Simulation summary

1. Pd6La2B (space group R-3m), (0001) face: DFT-r2SCAN surface energy 1.18 J/m²